Calculated properties

Y2RuO6 (yttrium ruthenium oxide) [C2/c, monoclinic] by r2SCAN => maximum on-site magnetic moment 0.78 μB, saturation magnetization 0.00 T, FM stabilisation energy against the most favourable competing order -16 meV per magnetic atom
MgCoSb2 (magnesium cobalt antimonide) [P3, trigonal] by r2SCAN+rVV10 => maximum on-site magnetic moment 1.98 μB, modulus of the electron spin polarization P(E_F) 32 %
Ba2GaO3 (barium gallium oxide) [Pc, monoclinic] by r2SCAN => ΔH_f -2.49 eV atom⁻¹
Cl4Fe2O [Pnnm, orthorhombic] by r2SCAN+U+rVV10 => ΔH_f -1.12 eV atom⁻¹